Calculated properties

crystal; space group; system; theory; remark; result
IGZO (ZnInGaO₄); R3m; Sc on the Zn site (Sc_{Zn}), Δμi = 0 for all elements, relative to the elemental phases; HSE06; "a hybrid suits this metal reservoir poorly; not checked against measurements"; "formation energy with Fermi level in mid gap -6.00 eV; most stable charge with Fermi level in mid gap 1 e; formation energy with Fermi level at valence band top (charge +1) -7.52 eV"
the reaction Zr(N(CH3)2)(Cp)* → Zr(Cp)* + N(CH3)2* on Si-terminated ZrSi2(021) (axes c < a < b); -; -; optB88-vdW//rev-vdW-DF2; this method puts whole depositions too far uphill; reaction energy (each species adsorbed separately) -0.68 eV